Computed values

Within DFT-HSE06, neutral Pt on the Ga site (Pt_Ga) in trigonal CaScPt2Ga2 in P-3m1 (supercell size: 36 atoms) is found to have an average DOS within approximately ±0.4 eV of the Fermi level of 0.451 states/eV per atom.
Rh substituting for Sn in alpha-SnS in Pnma (1 in 16) was studied in DFT-HSE06, where its calculated width of the largest electronic gap close to EF equals 0.682 eV, its calculated HOMO-LUMO gap equals 0.682 eV, its net spin magnetic moment per cell equals 1 μ_B and its largest atomic spin magnetic moment equals 0.598 μ_B. Measurements on undoped SnS (orthorhombic, Pnma) find a band gap of 1.09 eV (300 K, direct).
Within DFT-r2SCAN, a neutral H interstitial in Hf6FeNi in C2/m (32-atom cell) is found to have an average DOS within approximately ±0.4 eV of the Fermi level of 0.940 states/eV per atom.
Sr2AuAg3Al4 in C222 was studied in HISS, where its average DOS within approximately ±0.4 eV of the Fermi level equals 0.384 states/eV per atom.
A neutral O interstitial in Mo6MnTe6 in C2/m (26-atom cell) was studied in HSE12 (remark: not the ground state), where its net spin magnetic moment per cell equals 9.997 μ_B and its largest atomic spin magnetic moment equals 4.586 μ_B.
tetragonal Sr5AgZn4 in P4/mmm was studied in PET-OMAD-S (machine-learned potential), where its K0 equals 29 GPa.
Within DFT-HSE06, Sb at the Ge position (Sb_Ge) (4-fold site) in monoclinic Ca2PtGe2 in C2/m (1 out of 12) is found to have a substitution energy E_sub of -0.34 eV.
monoclinic NbSnTe3Se in Pm was studied in rVV10, where its mean atomic volume equals 30.4 Å3/atom.
Within DFT (LDA), Bi at the S position (Bi_S) (site 2 of 2) in trigonal TaW3S2Se6 in P3m1 (1 out of 6) is found to have an average DOS within approximately ±0.4 eV of the Fermi level of 0.330 states/eV per atom.
Within PET-OMat-S (machine-learned potential), BaIr8P4 in I4/m is found to have a frequency of the lowest Γ-point optical mode (negative values denote imaginary frequencies) of 63.20 1/cm.
Within SevenNet-0 (machine-learned potential), the (100) surface of GaAl4PAs4 in Imm2 (8.0 Å film) is found to have a surface energy σ of 0.62 J/m^2.
Within HISS+SOC, the (0001) face of trigonal Rh2Pd in P-3m1 (d_slab = 19.8 Å) is found to have a calculated Eg of 0.00 eV.
Neutral Pt on the Al site (Pt_Al) (next to 6 Al, 4 Cu and 2 Pt) in tetragonal Pt3Cu2Al3 in P4mm (32-atom cell, μi = μi(pure element)) was studied in DFT-r2SCAN, where its formation enthalpy equals -1.00 eV.
Bi substituting for Ge in Li2ZnGeS4 in Pc (1 in 4) was studied in DFT-HSE06, where its calculated width of the largest electronic gap close to EF equals 1.760 eV, its calculated HOMO-LUMO gap equals 0.917 eV, its net spin magnetic moment per cell equals 1 μ_B and its largest atomic spin magnetic moment equals 0.180 μ_B. Experimentally, undoped Li2ZnGeS4 (β, monoclinic, Pc) has a band gap of 3.49 eV.
Within DFT-HSE06, the (100) face of tetragonal MgZn2Te3 in I-4m2 (d_slab = 6.5 Å) is found to have a mean nearest-neighbour distance of 2.649 angstrom, a distance between the top and bottom atomic planes of the slab of 4.791 angstrom and a shortest interatomic distance d_min of 2.607 angstrom.
Within HSE12s, the (010) face of monoclinic InGaNAs in Cm (d_slab = 7.4 Å) is found to have a calculated direct gap Eg,dir of 0.558 eV.
Within DFT-r2SCAN, F at the O position (F_O) (6-fold site) in tetragonal SrTiO3 (1 out of 24) (remark: doubtful: the moment doesn't fit the electron count, so bands are partly filled on this k-mesh) is found to have a net spin magnetic moment per cell of 0.625 μ_B and a largest atomic spin magnetic moment of 0.089 μ_B.
Within DD-RSH-CAM, tetragonal ordered Ge0.375Si0.625 in P-4m2 is found to have a calculated width of the largest electronic gap close to EF of 0.940 eV and a calculated HOMO-LUMO gap of 0.940 eV.
Within DFT-PBEsol, a neutral Y vacancy (next to 3 Mg, 12 Rh and 1 Y) in MgY3Rh8 in Cm (36-atom cell, from the pure elements) is found to have a formation enthalpy of 4.17 eV.
Within DFT-PBEsol, A-type Pu2O3 is found to have a largest atomic spin magnetic moment of 4.181 μ_B. Experiment gives it an ordered moment of 0.85 μB (β, hexagonal La2O3 type, for Pu).
Ge substituting for Co in CoSn2 in I4/mcm (1 in 8) was studied in DFT-r2SCAN, where its length of lattice vector a equals 6.413 angstrom, its lattice parameter c equals 5.515 angstrom, its average bond length at the dopant site (10 nearest neighbors) equals 2.806 angstrom and its per-atom volume change ΔV/V0 equals 4.925 %.
A neutral missing Ba atom (v_Ba) in monoclinic Ba2Zr6O13 in C2/m (42-atom cell, μi = μi(pure element)) was studied in DFT-r2SCAN, where its formation enthalpy equals 1.31 eV.
tetragonal CaLaRu2Sn2 in P4mm was studied in DFT-PBEsol, where its average DOS within approximately ±0.4 eV of the Fermi level equals 0.600 states/eV per atom.
Within DFT-PBEsol, Zn substituting for Cu in AgCu in R-3m (1 in 16) is found to have a substitution energy E_sub of -0.46 eV.